Computed values

Task: estimate the PBEsol ΔSCF on r2SCAN+rVV10 geometries result for an F atom (bonded to Si of the surface) of reacted CF2 (split into CF (on Ni and Si) and F (on Si)) on clean NiSi(010) slab (Miller indices referred to the Pnma cell with b shortest) (surface coverage 0.89 nm⁻²) (remark: not checked against measurements; the thin slab distorts; the surface is metastable, as it has a lower form; other products may be lower).
Answer: core-level F 1s binding-energy shift (relative to F bonded to C in gaseous CF2, after adding the adsorbate-free surface's work function) -5.82 eV

Task: estimate the r2SCAN ΔSCF result for F on N's site next to F on N's site in wurtzite GaN (P63mc) (charge 0, atom: F with 3 Ga at 1.92 to 2.35 Å and 1 F at 2.46 Å, part of the defect) (remark: such values missed their lab check, which had only other elements).
Answer: core-level F 1s binding-energy shift (relative to F on N's site at charge +2) -1.80 eV, initial-state part of the F 1s shift (relative to F on N's site at charge +2) -2.13 eV and final-state (screening) part of the F 1s shift (relative to F on N's site at charge +2) 0.33 eV

Task: estimate the r2SCAN ΔSCF on r2SCAN+rVV10 geometries result for an F atom (in F5Mo; bonded to Mo; 2.1 Å above the adsorbate-free surface's top heavy atom; one of 4 alike) of reacted MoF6 (split into F5H2MoN (with NH2 from the slab, with no bond to the surface) and F (on Si)) on Si<sub>3</sub>N<sub>4</sub>(0001) (β phase, NH<sub>2</sub>: 6.0 nm⁻², NH: 6.0 nm⁻²) (surface coverage 0.67 nm⁻²) (remark: not checked against measurements; other products may be lower; less sure, as electrons probably drifted into a level that the hole pulls down).
Answer: core-level F 1s binding-energy shift (relative to F bonded to Mo in gaseous MoF6) -4.16 eV and final-state (screening) part of the F 1s shift (relative to F bonded to Mo in gaseous MoF6) -1.35 eV

Task: estimate the r2SCAN ΔSCF result for a complex of a Cl atom occupying an O lattice site and an interstitial F atom in monoclinic zirconium(IV) oxide (P2<sub>1</sub>/c) (charge 0, on the O site with 3 Zr at 2.05 to 2.16 Å, atom: F with 3 Zr at 2.19 to 2.51 Å, 6 O at 2.30 to 2.80 Å and 1 Cl at 2.54 Å, part of the defect) (remark: such values missed their lab check, which had only other elements).
Answer: core-level F 1s binding-energy shift (relative to F on O's site at charge +1) -1.80 eV, initial-state part of the F 1s shift (relative to F on O's site at charge +1) -1.59 eV and final-state (screening) part of the F 1s shift (relative to F on O's site at charge +1) -0.21 eV

Task: estimate the r2SCAN ΔSCF result for F on O's site next to S on O's site in α-quartz SiO2 (P3221) (charge -1, atom: F with 1 Si at 1.68 Å, part of the defect) (remark: such values missed their lab check, which had only other elements).
Answer: core-level F 1s binding-energy shift (relative to F on O's site at charge +1) -6.57 eV, initial-state part of the F 1s shift (relative to F on O's site at charge +1) -6.21 eV and final-state (screening) part of the F 1s shift (relative to F on O's site at charge +1) -0.36 eV

Q: What does PBEsol ΔSCF on r2SCAN+rVV10 geometries give for an F atom (bonded to C; one of 5 alike) of intact adsorbed hexafluoroacetylacetone (enol) on clean (110) surface of tungsten (surface coverage 0.88 nm⁻²) (remark: not checked against measurements)?
A: The core-level F 1s binding-energy shift (relative to F bonded to C in gaseous Hhfac, 1.34 Å from its heavy neighbour, after adding the adsorbate-free surface's work function) is -2.09 eV.

Q: What does PBEsol ΔSCF on r2SCAN+rVV10 geometries give for an F atom (bonded to C; one of 5 alike) of intact adsorbed hexafluoroacetylacetone (enol) on hydroxylated monoclinic HfO<sub>2</sub>(-111) surface (2.3 terminal OH/nm², 2.3 bridging OH/nm²) (surface coverage 0.76 nm⁻²) (remark: not checked against measurements; at best metastable, as a reacted form is lower; a bond of the surface opens)?
A: The core-level F 1s binding-energy shift (relative to F bonded to C in gaseous Hhfac, 1.34 Å from its heavy neighbour) is -1.01 eV.

Task: estimate the r2SCAN ΔSCF on r2SCAN+rVV10 geometries result for an F atom (in HF, which has no bond to the surface; bonded to H) of reacted atomic F (turned into HF (with H from the slab, with no bond to the surface)) on H/Ru(0001) (1 ML, fcc hollow) (surface coverage 0.99 nm⁻²) (remark: not checked against measurements; other products may be lower; a charge-transfer final state, so the main line may lie higher).
Answer: core-level F 1s binding-energy shift (relative to F bonded to H in gaseous HF, after adding the adsorbate-free surface's work function) -4.39 eV and final-state (screening) part of the F 1s shift (relative to F bonded to H in gaseous HF, after adding the adsorbate-free surface's work function) -3.60 eV